First-principles data

LDA on r²SCAN+rVV10 geometries run on substrate-free ZrO2 film 6 cation layers thick, cut parallel to the (101) plane of the tetragonal P42/nmc crystal, indexed on a 3.6 × 3.6 × 5.2 Å cell, with 2 H2O taken up on each face, doped with 1 Al for Zr and 1 interstitial H per 45 Å² cell, dopants in the outermost cation layer (remark: the same calculation in r2SCAN+rVV10 missed its lab check; the doped film is only metastable with the dopants in the middle) finished: dopant site energy relative to the mid-film position (negative = more stable) = -2.082 eV per Al
DFT (PBEsol) run on polar o-HfO2 co-doped on the cation sublattice with Al (6.25%) and Ta (6.25%), (001)-oriented film at 0% epitaxial strain, biaxial, one Hf28Al2Ta2O64 special quasirandom structure, uniform switching through the Pbcm phase, oxygen ions passing through the cation planes (remark: the same calculation in r2SCAN+rVV10 missed its lab check; real films switch at far lower fields) finished: homogeneous-switching coercive field from the path's steepest slope, forward = 16.7 MV/cm, intrinsic Ec from the steepest slope of the path (backward) = 16.0 MV/cm
r²SCAN on HSE06 geometries run on α-quartz silicon(IV) oxide, Zr_{Si}–S_{O}, spin-1/2 center with charge +1 and roughly C1 symmetry finished: total oxygen spin population = 0.15 electrons, total sulfur spin population = 0.85 electrons, total silicon spin population = 0.00 electrons, total zirconium spin population = -0.01 electrons
hybrid DFT (HSE06) run on substitutional hafnium (Hf_Al) near the interface in an amorphous HfO2-on-Al2O3 stack, both layers amorphous, 2.1 Å from interface 1 in a-Al2O3, coordinated by 5 O (remark: one site in one model) finished: net spin magnetic moment in charge state +1 = 0.00 μB, nearest-neighbor distance of the Hf atom, to O, charge state +1 = 1.970 Å, IAO-based partial atomic charge on Hf at total charge +1 = 1.66 e
PBEsol on rescaled r²SCAN geometries run on Ta2C (P-3m1), Cl trapped at a vacancy of Ta, Cl next to 3 Ta and 3 C, including the vacancy's formation, Cl taken from HCl with release of H2, removed Ta referred to the pure element (remark: not checked against measurements) finished: solution energy E_sol excluding zero-point energy = 4.71 eV, energy of dissolution (r2SCAN ZPVE included) = 4.72 eV
DFT (r2SCAN) run on amorphous mixed oxide of indium, gallium and zinc in the atomic proportions 1:2:1, O atom (bonded to 2 In and 2 Zn; 2.87 Å from the defect) at an O vacancy holding two H (charge 0; as two H on metals; the missing O was bonded to 2 Ga and 1 Zn; nearest metals Zn at 1.7 Å, Ga at 1.9 Å, Ga at 2.1 Å, Ga at 3.1 Å and Zn at 3.3 Å) (remark: not checked against measurements; a learned potential made the glass; with the core hole its sign may differ) finished: initial-state ΔBE(O 1s) vs. the O mean in the defect-free film = -0.18 eV, initial-state O 1s core-level binding energy shift relative to the same atom in the defect-free structure = 0.02 eV
LC-ωPBE-D3(BJ)/SMD//B3LYP-D4 run on the aqueous cleavage of the Si-Si bond of SiH(NH2)2-SiH3 (a cluster model of silicon-rich nitride) by water, 3 further explicit waters, in pure water, associative path (remark: this method missed its lab check; the change with temperature is unreliable) finished: log10 of the reaction rate per bond in 1/s from the Eyring equation for pure water at 80 °C = 1.4, log10 of the reaction rate per bond in 1/s from the Eyring equation for pure water at 160 °C = 2.0
DLPNO-CCSD(T)/CBS//B3LYP-D4 plus ωB97M-V/SMD solvation run on H3O⁺-mediated hydrolysis of the Ge–O bond of GeH3-OH in water, associative pathway, 3 additional explicit waters, etchant concentration 1 mol/L (remark: this method missed its lab check) finished: overall free-energy barrier ΔG‡ (25 °C, largest climb from the reactants or any earlier minimum) = 38.8 kJ mol⁻¹, base-10 logarithm of the per-bond Eyring rate in s⁻¹ at 25 °C and an etchant concentration of 1 mol L⁻¹ = 6.0
PBE0-D3(BJ)/SMD//B3LYP-D4 run on the aqueous oxidation of the Si-H bond of SiH2(GeH3)-H (a cluster model of SiGe) by peracetic acid with HF, 3 further explicit waters, etchant at 1 mol/L, its parts already together, multistep oxidation (remark: this method missed its lab check) finished: overall free-energy barrier ΔG‡ (25 °C, largest climb from the reactants or any earlier minimum) = 121.3 kJ mol⁻¹, base-10 logarithm of the per-bond Eyring rate in s⁻¹ at 25 °C and a pre-associated etchant concentration of 1 mol L⁻¹ = -8.5
rev-vdW-DF2 run on Si2Cl6 adsorbed on Ni/Si-terminated NiSi(111) precovered with 1.9 (EtCp) per nm², 1.54 nm² cell finished: net QTAIM charge on the adsorbate = -0.04 e, work-function difference between the surface with and without the adsorbate = 0.07 eV, highest harmonic vibrational frequency of the adsorbate = 588 cm-1
r²SCAN ΔSCF on r²SCAN+rVV10 geometries run on H–Si(111) (one Si–H bond per top-layer atom), C atom (in C3H7O; bonded to 3 H and C; one of 2 alike) of reacted acetone (turned into C3H7O (with H from the slab, on Si)), adsorbate coverage of 0.87 per nm² (remark: other products may be lower) finished: C 1s BE (vs. E_vac of the adsorbate-free surface, one-point calibration to experiment) = 289.47 eV
r²SCAN+rVV10 run on OH/4H-SiC(0001) (1 ML, Si on-top sites), band of the Si-O stretch of OH bonded to Si (mixed with the motion of the slab's own bonds; bend of OH bonded to Si; 7 modes per cell) at the reacting site after the step O-H* + MoO2Cl2 → O-MoO2Cl* + HCl, in-plane cell area of 1.0 nm² (remark: an idealized termination; the product may have lower forms) finished: lowest harmonic frequency in the band = 828 cm-1, ν̃_harm of the band's highest-wavenumber component = 909 cm-1, harmonic vibrational frequency for an electric field normal to the surface = 891 cm-1, ω_harm (E ∥ surface) = 880 cm-1
DFT (r2SCAN) run on amorphous In-Zn mixed oxide with a molar In-to-Zn ratio of 2:1, In atom (with a share of the trapped electrons; neighbours O at 2.13, 2.13, 2.15 and 2.53 Å; nearest metal In at 2.84 Å; 2.26 Å from the defect) at an O vacancy holding one H (charge -1; as H on metal; the missing O was bonded to 4 In; nearest metals In at 2.0 Å, In at 2.2 Å, In at 2.3 Å, In at 2.6 Å and Zn at 3.5 Å) (remark: such values missed their lab check, which had only other elements; a learned potential made the glass; it may ionize in a larger cell; metals trap two of the electrons, and in HSE06 such forms are almost never as stable as charge +1; the sign means little, as η is near 1) finished: quadrupole coupling constant C_Q of ¹¹⁵In = -181 MHz, quadrupolar asymmetry parameter ηQ = 0.94
ωB97M-V//ωB97X-D3(BJ) run on gaseous LaCl3(CO), name: carbonyltrichlorolanthanum finished: C 2p component of the MO hosting the attached electron after geometry relaxation of the anion = 47 %, O 2p component of the MO hosting the attached electron after geometry relaxation of the anion = 21 %, La 5d component of the MO hosting the attached electron after geometry relaxation of the anion = 21 %, residual weight of the relaxed anion's extra-electron orbital after projecting out the occupied free-atom shells = 8 %, excess-electron orbital RMS radius (optimised anion) = 1.8 Å
rev-vdW-DF2 run on elementary step HCOOH* ⟶ HCOO* + H* on a Ru(0001) surface precovered with hexafluoroacetylacetonate at 1.3 nm⁻², 1.59 nm² cell, hfac: hexafluoroacetylacetonate (remark: not checked against measurements; an adsorbed state may be short-lived) finished: surface reaction energy ΔE, each adsorbate in its own cell = -0.89 eV
ωB97M-V//r²SCAN+rVV10 run on (0001) LaF3 surface, ligand transfer F* + CF3COOH → CF3COO* + HF, which hands CF3COO to a top La atom (originally bonded to 9 F), surface area of 1.33 nm² per cell (remark: r2SCAN+rVV10 missed its lab check on barriers; a lower path may exist; the barrier may be largely the molecule's release from another site; the saddle covers only part of the step; the saddle may be that of another motion) finished: activation energy from the adsorbed state = 0.52 eV, transition-state energy relative to the separated reactants = -0.57 eV, ETS − E_products(ads) = 0.41 eV, overall activation barrier including product desorption (maximum energy increase from any state to a subsequent one) = 0.76 eV
DFT (r2SCAN) run on titanium(III) nitride (TiN) (Fm-3m, cubic), brittle cleavage along a (100) sheet of Ir solutes occupying Ti lattice sites, Ir sheet, 2.79 per nm² or 1 per 4 primitive cells of the plane, charge-balanced cell, separation between atomic planes 2.12 Å apart, outermost atoms Ti and N on either side (remark: not checked against measurements; may depend on the slab's thickness) finished: segregation energy per Ir atom from the bulk to the relaxed fracture surface (negative for an embrittler) = -1.28 eV, relative change in relaxed cleavage energy compared with the pristine crystal = -19.4 %, relaxed work of separation W_sep (both surfaces combined) = 2.38 J/m^2
hybrid DFT (HSE06) run on monoclinic zirconium(IV) oxide, Ta_{Zr}–Ca_{Zr}, charge 0, spin 1/2, about C1 symmetry, nucleus: Ta with 7 O at 1.85 to 2.27 Å, part of the defect, 4.4 Å from the atom with the most spin (remark: transition-metal guests' couplings missed their lab check; this charge is never the stable one; the PAW potential made test molecules' isotropic parts too large; the isotropic part lacks core polarization; in a test radical the isotropic part was over 25% off the all-electron value) finished: isotropic hyperfine interaction parameter for tantalum-181 = 0.01 MHz
HSE06 ΔSCF on r²SCAN+rVV10 geometries run on clean anatase TiO2(101) surface, Cl atom (bonded to Si, and to Ti of the surface) of intact adsorbed Si2Cl6, adsorbate coverage of 0.86 per nm² (remark: its lab check passed, but had no case like this; at best metastable, as a reacted form is lower) finished: Cl 2p3/2 BE (vs. E_vac of the adsorbate-free surface, one-point calibration to experiment) = 206.02 eV
r²SCAN+rVV10 run on slab of hexagonal wurtzite Al0.75Y0.25N(0001) in contact on both sides with the (0001) surface of short-circuited hafnium electrodes, 8-cation-layer film, minority cations ordered in zigzag chains, hcp-Hf electrodes strained to the film lattice, monodomain (remark: not checked against measurements; the electrode is strained by up to 5.0%; an interface reacted) finished: out-of-plane E-field in the film (negative if depolarizing) = 3.0 MV/cm
r²SCAN+rVV10 run on amorphous GaF3, top Ga atom (originally bonded to 5 F) carrying 1 C2H5 (the surface has 1 F fewer), 1.39 nm² cell (remark: one site of one small amorphous model) finished: Bader net atomic charge (NAC) of Ga = 1.78 e, total Bader charge on the ligands = -0.19 e, outward relaxation of the Ga atom = 0.12 Å, shortest bond length between the Ga atom and the surface = 1.86 Å, Nb(Ga–surface), remaining = 4
DFT (r2SCAN) run on O vacancy near the nitrided SiO2/4H-SiC interface (polar faces), 2.0 Å into the amorphous SiO2 from interface 1, the Si face, (0001), of 4H-SiC against nitrided SiO2, at a site bonded to 2 Si, Fermi level at the VBM of 4H-SiC, against O2 molecules (remark: one site in one model; the carrier is trapped on other atoms nearby; its rebonding leaves an atom further out short of a bond; not checked against measurements) finished: defect formation energy in charge state +1 = 3.95 eV
hybrid DFT (HSE06) run on polar orthorhombic hafnium(IV) oxide (Pca21, orthorhombic), Si_{Hf}–Sc_{Hf}, charge 0, spin 1/2, about C1 symmetry, nucleus: Si with 6 O at 1.77 to 1.87 Å, part of the defect, 1.77 Å from the atom with the most spin (remark: a lower, rearranged state exists; the electron may be partly the host's own) finished: net spin within the atom's Voronoi cell = -0.013 electrons, Ns↑ − Ns↓ in the atom's PAW sphere = -0.004 electrons, local p-channel spin population (PAW-sphere projection) = -0.008 electrons, d-orbital spin population in the atom's PAW sphere = -0.003 electrons
r²SCAN+rVV10//rev-vdW-DF2 run on dissociation of adsorbed SiClN(CH3)2 into adsorbed SiN(CH3)2 and Cl on the Co/Si-terminated CoSi2(110) surface (remark: not checked against measurements) finished: surface reaction energy ΔE, each adsorbate in its own cell = -0.46 eV
HISS + transition-state theory with a kT/h prefactor run on regular Si-O bond near the interface of HfO2/nitrided SiO2 on Si(001), 1.4 Å into the amorphous SiO2 from interface 2, the first interface of SiO2 with HfO2, total charge 0, reaction: Si-O + H2O → Si-OH + H-O (remark: one path at one site in one model; the reactants have a lower arrangement; not checked against measurements) finished: log10 of the forward rate constant (s⁻¹) from the ZPE-corrected barrier at 125 °C = -0.4, log10 of the forward rate constant (s⁻¹) from the ZPE-corrected barrier at 400 °C = 5.3
HSE06-D3(BJ) on r²SCAN+rVV10 geometries run on Ga2Te3 bilayer (α-In2Se3 type) with the upper layer fourfold side up on the lower layer fourfold side down, sliding from AbBcA BaCcB to AbBcA CbAaC, stacking listed bottom to top, anions in uppercase (remark: not checked against measurements; a layer's own planes slip at some shifts, so it may keep its form only by symmetry) finished: change in the electrostatic potential step (top vacuum minus bottom vacuum) = -127.7 mV, switchable 2D polarization (half the absolute change in out-of-plane dipole moment per unit area) = 0.565 pC/m
PBEsol on r²SCAN geometries run on hafnium diboride (HfB2) (P6/mmm, hexagonal), vacancy-mediated Zn diffusion, substituting for Hf, as a complex with a vacant Hf site (remark: not checked against measurements; may not be converged with the cell's size) finished: Eb(solute–vacancy), with Eb > 0 for attraction = -0.23 eV
hybrid DFT (HSE06) run on silicon carbodiimide nitride (Si2CN4) (Aea2, orthorhombic), Ni_{i} (remark: a lower state may be missing; less sure for a partly filled d or f shell; the carriers may be the host's own; a charge may not be stable; the host's gap may be too narrow; this method missed its lab check) finished: (2−/3−) triple acceptor level above the valence band = 5.17 eV, (2−/3−) triple acceptor level below the conduction band = 0.61 eV
hybrid DFT (HSE06) run on β-trisilicon tetranitride, P_{Si}–Ge_{Si}, charge 0, spin 1/2, about C1 symmetry, nucleus: Si with 4 N at 1.66 to 1.74 Å, 2.99 Å from the atom with the most spin (remark: this charge is never the stable one; the isotropic part lacks core polarization) finished: eigenvalue of A(²⁹Si) closest to zero = -37.9 MHz, intermediate-magnitude principal value of the ²⁹Si hyperfine tensor = -38.1 MHz, ²⁹Si HF tensor principal value Aii (largest in magnitude) = -50.0 MHz
DFT (r2SCAN) run on amorphous mixed oxide of indium, gallium and zinc in the atomic proportions 3:1:2, Ga atom (bonded to 4 O; 2.88 Å from the defect) at an O vacancy with one H 2.8 Å away (charge -1; as H on metal; the missing O was bonded to 2 In, 1 Ga and 1 Zn; the metals nearest to the vacant site are In at 1.5 Å, In at 2.1 Å, Zn at 2.2 Å, Ga at 2.2 Å and Ga at 3.4 Å) (remark: not checked against measurements; a learned potential made the glass; metals trap two of the electrons, and in HSE06 such forms are almost never as stable as charge +1; without the cell's charged background, about 0.2 eV higher per unit of positive charge; with the core hole its sign may differ) finished: initial-state ΔBE(Ga 1s) vs. the Ga mean in the defect-free film = 0.23 eV, initial-state Ga 1s core-level binding energy shift relative to the same atom in the defect-free structure = 0.01 eV
binary-encounter-Bethe (BEB) theory on Hartree-Fock orbitals with an ωB97M-V threshold run on gaseous ZnEt(NHtBu), name: (tert-butylamido)(ethyl)zinc (remark: this method missed its lab check) finished: total electron ionization (EI) cross-section maximum = 21.4 Å²
DFT (r2SCAN) run on rhombohedral lanthanum aluminium oxide, N_{O}–F_{O}, charge 0, atom: F with 2 Al at 1.96 to 2.08 Å and 4 La at 2.60 to 2.87 Å, part of the defect finished: QTAIM atomic charge of F in the ground state = -0.91 e